Simulation summary

compound  space group  method  result
monoclinic AgCuSiSe₃  Cc  HSE06 hybrid DFT  calculated smallest valence-to-conduction band separation at the same k-point 1.38 eV; calculated band gap including spin-orbit coupling 1.35 eV; volumetric mass density 5.28 g/cm³; signed distance to the hull of all other phases (positive above) 20 meV/atom
Bi2Ti5O13  P-1  HSE06 hybrid DFT  calculated smallest valence-to-conduction band separation at the same k-point 3.87 eV; calculated band gap including spin-orbit coupling 3.52 eV
Ir2TeS3  Pnma  HSE06 hybrid DFT  calculated smallest valence-to-conduction band separation at the same k-point 1.42 eV
triclinic Co₁₂[BO(OH)₂](OH)₂₃  P1  r²SCAN+U+rVV10  calculated smallest valence-to-conduction band separation at the same k-point 1.94 eV